Calculated properties

## AlFe2 (I4/mcm)
PBEsol results
density of states within about 0.2 eV of the Fermi level: 0.777 states/eV per atom
spin polarisation near the Fermi level: -38.82 %
largest spin moment on one atom: 2.175 μB

## Nb4AuGaC2 (P-6m2)
TPSS results
density of states within about 0.2 eV of the Fermi level: 0.384 states/eV per atom

## MoNbCN (R3m), constrained to the NbZrCN lattice
HSE06 results
density of states within about 0.2 eV of the Fermi level: 0.321 states/eV per atom
mean Fermi velocity: 6.031 10⁵ m/s

## LaZn2S3 (P-3m1)
r2SCAN+SOC results
density of states within about 0.2 eV of the Fermi level: 0.325 states/eV per atom

## MoVC (P31m)
HSE12 results
density of states within about 0.2 eV of the Fermi level: 0.377 states/eV per atom

## MgCuO2 (Cmme), -1.5% uniaxial strain along [010]
r2SCAN+D3(BJ) results
density of states within about 0.2 eV of the Fermi level: 0.250 states/eV per atom
energy relative to the unstrained cell: 1.691 meV/atom
uniaxial stress, positive in tension: -3.984 GPa

## SnZnAg (P63mc)
HSE06 results
density of states within about 0.2 eV of the Fermi level: 0.404 states/eV per atom

## GaZn2LaMg (I-4m2)
HISS results
density of states within about 0.2 eV of the Fermi level: 0.421 states/eV per atom

## LaBa3O4 (C2/m), biaxially strained by -4.5% in the (001) plane
HISS results
density of states within about 0.2 eV of the Fermi level: 0.211 states/eV per atom
energy relative to the unstrained cell: 46.70 meV/atom
mean in-plane stress, positive in tension: -8.960 GPa

## L12 Rh3Ti, under uniaxial strain of -1.5% in the [001] direction
HSE06 results
density of states within about 0.2 eV of the Fermi level: 0.593 states/eV per atom
mean Fermi velocity: 5.623 10⁵ m/s
energy relative to the unstrained cell: 2.821 meV/atom
uniaxial stress, positive in tension: -4.459 GPa

## Y2CuZnP2O2 (P-4m2)
PBEsol results
density of states within about 0.2 eV of the Fermi level: 0.226 states/eV per atom
shear modulus (Hill average): 44.13 GPa
Young's modulus (Hill average): 114.0 GPa
elastic constant C11: 190.0 GPa
elastic constant C12: 65.94 GPa
elastic constant C13: 61.20 GPa

## BiAgSr (I41md), at 4 GPa
rVV10 results
density of states within about 0.2 eV of the Fermi level: 0.365 states/eV per atom